Calculated properties

Compound  Space group  Method  Result
Zr4SiC2S  P-6m2  r²SCAN  Zr-4d N(EF) per eV per Zr atom 0.57; Si-3p N(EF) per eV per Si atom 0.53; C-2p N(EF) per eV per C atom 0.11; S-3p N(EF) per eV per S atom 0.068
Co2RhIr9 intermetallic  P4/mmm  r²SCAN  Co-3d N(EF) per eV per Co atom 0.87; Rh-4d N(EF) per eV per Rh atom 0.88; Ir-5d N(EF) per eV per Ir atom 0.84
SrCo2Ga9  P6/mmm  r²SCAN  Sr-4d N(EF) per eV per Sr atom 0.13; Co-3d N(EF) per eV per Co atom 0.21; Ga-4s N(EF) per eV per Ga atom 0.016; Ga-4p N(EF) per eV per Ga atom 0.093
Au4Zn2Ga intermetallic  Cmcm  r²SCAN  Au-5d N(EF) per eV per Au atom 0.076; Zn-3d N(EF) per eV per Zn atom 0.006; Ga-4s N(EF) per eV per Ga atom 0.11; Ga-4p N(EF) per eV per Ga atom 0.41
Ruddlesden-Popper bilayer calcium ruthenate  -  r²SCAN  Ca-3d N(EF) per eV per Ca atom 0.029; Ru-4d N(EF) per eV per Ru atom 1.21; O-2p N(EF) per eV per O atom 0.14
Sc5RuGa4 intermetallic  P4/mmm  r²SCAN  Sc-3d N(EF) per eV per Sc atom 0.53; Ru-4d N(EF) per eV per Ru atom 0.14; Ga-4s N(EF) per eV per Ga atom 0.027; Ga-4p N(EF) per eV per Ga atom 0.19
Sr2Pd5Au12 intermetallic  R-3m  r²SCAN  Sr-4d N(EF) per eV per Sr atom 0.20; Pd-4d N(EF) per eV per Pd atom 0.37; Au-5d N(EF) per eV per Au atom 0.077
V5Mn4Ir intermetallic  P4/mmm  r²SCAN  V-3d N(EF) per eV per V atom 0.61; Mn-3d N(EF) per eV per Mn atom 0.33; Ir-5d N(EF) per eV per Ir atom 0.53